Calculated properties

compound	symmetry	functional	remark	result	experiment
Li3LuAs2	P-3m1, No. 164	DFT (r2SCAN)	-	atomic volume 17 A^3/atom	-
Zr2TlC MAX phase	-	DFT (r2SCAN)	-	theoretical density 8.92 g/cm3; formation energy with respect to competing phases -66 meV atom⁻¹; density of states at the Fermi level 0.27 per eV per atom	density = 9.17 g/cm³ (M2AX (211 MAX phase), theoretical density from lattice parameters)
Mn4Si7	P-4c2	DFT (r2SCAN)	the magnetic order is undecided	net spin moment 0.0 μ_B/atom	-
defect chalcopyrite HgGa2Se4	I-4, No. 82	an optimally tuned hybrid (PBE-based, with a spin-orbit correction)	-	calculated Eg^dir − Eg (optimally tuned hybrid) 0.00 eV	-
VO2F	Cc, No. 9	DFT (r2SCAN)	-	static dielectric constant κ 12	-
LaPd2Pt2Cd4	I4/mmm, No. 139	DFT-PBEsol	-	formation energy -0.6 eV/atom	-
Mg(ClO2)2	Ccce, No. 68	hybrid DFT (HSE06)	-	calculated direct gap Eg^dir 4.29 eV	-
NbRe2	P-3m1, No. 164	DFT (r2SCAN)	-	transport spin polarisation Pt (negative for minority spin) 0.0 %; smallest principal plasma frequency 8.12 eV; max. eigenvalue of the ωp tensor 8.17 eV; average ρλ product 5.9 10⁻¹⁶ Ω m²; ρ × λ (best axis) 5.8 10⁻¹⁶ Ω m²; resistivity times electron mean free path along the axis where the product is largest 6.0 10⁻¹⁶ Ω m²	-